The neutral point defect Va_Zn (next to 3 S and 1 Se) in Hg2Zn2S3Se (Pm) (32-atom cell) was studied in HSE06 (remark: doubtful), where its net spin moment of the cell equals 0.249 μB and its largest spin moment on one atom equals 0.145 μB.

Within LDA, the point defect Cu_Si in Si2N2O (Cmc2_1) (1 in 16) is found to have a net spin moment of the cell of 2.999 μB and a largest spin moment on one atom of 0.875 μB.

Within r2SCAN, the neutral point defect Va_La in BeLa3CrS7 (P6_3) (24-atom cell) (remark: not the ground state; doubtful: the moment doesn't fit the electron count, so bands are partly filled on this k-mesh) is found to have a net spin moment of the cell of 7.519 μB and a largest spin moment on one atom of 2.765 μB.

The neutral point defect Va_Sc in ScTaO4 (P2/m) (24-atom cell) was studied in LDA, where its net spin moment of the cell equals 3 μB and its largest spin moment on one atom equals 0.376 μB.

Within LDA, the neutral point defect Va_Ba in BaMgS2O8 (R-3) (48-atom cell) is found to have a net spin moment of the cell of 2 μB and a largest spin moment on one atom of 0.127 μB.

The point defect Br_Se in Hf2SnS5Se (P3m1) (1 in 4) was studied in HSE06+D3(BJ) (remark: doubtful), where its net spin moment of the cell equals 0.500 μB and its largest spin moment on one atom equals 0.070 μB.

The point defect Ti_V in MgV2O6 (C2/m) (1 in 12) was studied in MS1, where its net spin moment of the cell equals 1 μB and its largest spin moment on one atom equals 0.496 μB.

The point defect O_F in CsScHgF6 (P312) (16.7% O) was studied in WC, where its net spin moment of the cell equals 1 μB and its largest spin moment on one atom equals 0.799 μB.

Within PBEsol, the neutral point defect Va_Y in FrY2F7 (Cmmm) (30-atom cell) is found to have a net spin moment of the cell of 3 μB and a largest spin moment on one atom of 0.477 μB.

The point defect Ga_Cu in CuPbF6 (P-1) (1 in 4) was studied in PBEsol, where its net spin moment of the cell equals 2.074 μB and its largest spin moment on one atom equals 0.669 μB.

The point defect Si_P in Al4N3P (Pm) (1 in 4) was studied in LDA (remark: doubtful), where its net spin moment of the cell equals 0.244 μB and its largest spin moment on one atom equals 0.016 μB.

Within r2SCAN, the neutral point defect Va_Zn (site 2 of 3) in MgCdZn6S8 (P-42m) (32-atom cell) (remark: doubtful: the moment doesn't fit the electron count, so bands are partly filled on this k-mesh) is found to have a net spin moment of the cell of 1.551 μB and a largest spin moment on one atom of 0.262 μB.

The point defect Bi_Te in InGa3TeSe3 (P3m1) (1 in 4) was studied in HSE06+D3(BJ) (remark: doubtful), where its net spin moment of the cell equals 0.000 μB and its largest spin moment on one atom equals 0.000 μB.

Within r2SCAN, the point defect Ca_Sn in Sr2PbO4-type Cd2SnO4 (1 in 4) is found to have a net spin moment of the cell of 2 μB and a largest spin moment on one atom of 0.243 μB.

Within PBEsol, the neutral point defect Va_P (site 1 of 3) in InAlB2P4 (Pmm2) (32-atom cell) (remark: doubtful: the moment doesn't fit the electron count, so bands are partly filled on this k-mesh) is found to have a net spin moment of the cell of 0.751 μB and a largest spin moment on one atom of 0.093 μB.

The point defect Sb_Sn in CaSnP2O8 (C2/m) (1 in 4) was studied in r2SCAN, where its net spin moment of the cell equals 1 μB and its largest spin moment on one atom equals 0.228 μB.

Within r2SCAN, the point defect Al_Zn in La2ZnVO6 (R-3) (1 in 4) is found to have a net spin moment of the cell of 5 μB and a largest spin moment on one atom of 1.082 μB.

Within LDA, the neutral point defect Zn_Ge in ZnInGeN3 (P2_1) (36-atom cell) (remark: doubtful: the moment doesn't fit the electron count, so bands are partly filled on this k-mesh) is found to have a net spin moment of the cell of 1.232 μB and a largest spin moment on one atom of 0.326 μB.

Within r2SCAN, the point defect Nb_Sc (13-fold site) in Sc3CoAu2 (P4/mmm) (1 in 12) (remark: doubtful: two programs disagree under PBEsol) is found to have a net spin moment of the cell of 2.91 μB.

The point defect C_N (next to 4 Cr, 1 Mo and 1 Ta) in TaMo2CrN2 (P4mm) (1 in 8) was studied in HSE06 (remark: doubtful), where its net spin moment of the cell equals 7.278 μB and its largest spin moment on one atom equals 2.562 μB.

The point defect C_O in zircon-type ScVO4 (1 in 24) was studied in PBEsol, where its net spin moment of the cell equals 2.001 μB and its largest spin moment on one atom equals 0.619 μB.

Within r2SCAN+rVV10, the point defect Si_B in tusionite (MnB2SnO6) (1 in 8) is found to have a net spin moment of the cell of 19 μB and a largest spin moment on one atom of 4.382 μB.

The point defect N_O (10-fold site) in α-SrUO4 (1 in 16) was studied in r2SCAN, where its net spin moment of the cell equals 1 μB and its largest spin moment on one atom equals 0.578 μB.

The point defect Cd_In in InGaSeTe (P6_3mc) (1 in 8) was studied in SCAN+rVV10 (remark: doubtful: the moment doesn't fit the electron count, so bands are partly filled on this k-mesh), where its net spin moment of the cell equals 0.556 μB and its largest spin moment on one atom equals 0.031 μB.